monoclinic SnIrTe (#14) by r²SCAN → number of 5s electrons per tellurium atom in filled states 1.8, occupied Te 5s band center relative to the valence band maximum -11.93 eV, number of 5p electrons per tellurium atom in filled states 4.1, occupied Te 5p band center relative to the valence band maximum -3.71 eV
tetragonal SrFeNiAs2 (#119) by r²SCAN → strontium electric field gradient (Vzz) -1.36 ×10²¹ V/m², strontium electric field gradient (EFG) asymmetry parameter 0.18, Sr NQCC (absolute value) 10.0 MHz, max. NQR freq. (Sr) 1.67 MHz, iron electric field gradient (Vzz) 2.34 ×10²¹ V/m², iron electric field gradient (EFG) asymmetry parameter 0.06
tetragonal RbSrUO4 (#107) by r²SCAN+U → conduction-band effective mass parallel to the ab plane 2.4 mₑ
monoclinic Y3Si2O6Cl5 (#12) by r²SCAN → me*[010] 0.72 mₑ, electron mass 2° off the a-axis 5.2 mₑ, electron effective mass along a direction 2° from the reciprocal axis c* 13 mₑ
orthorhombic Sr3CoTaO7 (#42) by r²SCAN+U → calculated energy gap 1.00 eV
tetragonal CsCd2Zn2As3 (#99) by r²SCAN+rVV10 shifted to the HSE06 gap → refractive index in the long-wavelength limit 3.29, ε∞ 10.8, n at 589 nm 3.89, long-wavelength birefringence 0.141, birefringence (λ = 589 nm) 0.162, direct-transition absorption onset at α = 1 × 10⁴ cm⁻¹ 1.39 eV
tetragonal LaMnFeC2 (#119) by r²SCAN → mean Bader charge on lanthanum atoms 1.50 e, mean Bader charge on manganese atoms 0.85 e, mean Bader charge on iron atoms 0.53 e, mean Bader charge on carbon atoms -1.44 e
Pd7AgSb2 (I4/mmm) by r²SCAN → real part of the relative permittivity at 633 nm -6.4, optical dielectric constant (imaginary part, 633 nm) 16
orthorhombic Y2Pt4Al5 (#69) by r²SCAN → volume per atom 18.2 Å3/atom
tetragonal YMn4Al8 (#139) by r²SCAN (remark: With all its spins parallel, the crystal lies 20 meV per spin above this order in r2SCAN, which is far less than in the model. So its spins don't follow the model, and none of these values can be relied on) → magnetic transition temperature from mean-field theory (MFT) 1030 K, Curie-Weiss temperature θCW -838 K, spin-wave bandwidth 325 meV, maximum spin wave speed c_max 110 km/s [experiment: Curie-Weiss temperature 5 K (ThMn12 type)]
K2PuCl6 (P-1) by r²SCAN+rVV10 → valence band effective density of states Nv at room temperature 3.6e+20 cm^-3, VB1–VB2 splitting in the spin channel of the VBM 0.19 eV, magnitude of the VBM offset between spin channels 0.83 eV
orthorhombic RbGe2SiP3 (#26) by r²SCAN+rVV10 → mean Bader charge on rubidium atoms 0.79 e, mean Bader charge on germanium atoms 0.44 e, mean Bader charge on silicon atoms 1.35 e, mean Bader charge on phosphorus atoms -1.01 e
orthorhombic WOTe7Br5 (#54) by r²SCAN+rVV10 → W spin moment magnitude (with SOC) 0.29 μB
Na2SnGeSe4 (Pmn21) by r²SCAN+rVV10 → germanium electric field gradient (Vzz) 2.83 ×10²¹ V/m², germanium electric field gradient (EFG) asymmetry parameter 0.31, Ge NQCC (absolute value) 13.4 MHz, max. NQR freq. (Ge) 2.22 MHz
TlEuI3 (Cmcm) by r²SCAN+rVV10 → mean Tl Bader volume 33.0 Å^3, mean Eu Bader volume 22.1 Å^3, mean I Bader volume 50.3 Å^3
rhombohedral AuCrSe2 (#166) by r²SCAN → mean Au Bader volume 29.1 Å^3, mean Cr Bader volume 10.6 Å^3, mean Se Bader volume 25.1 Å^3